At the PBEsol (partly with r2SCAN force constants) + T-matrix and Boltzmann transport level, carbon-site lanthanum in 4H-silicon carbide (4H, h-site C, charge +2, 1 unpaired electron, La off-site, no free-carrier scattering, 1×10²⁰ cm⁻³, direction-averaged) (remark: the same calculation in r2SCAN missed its lab check on dopants that give free carriers; leaves out scattering by the defect's spin or reorientation; from a small supercell, whose images affect the defect strongly; sensitive to a small gap between the defect's levels) shows a phonon thermal conductivity at room temperature with the defect's mass mismatch but unchanged force constants of 140 W/(m·K).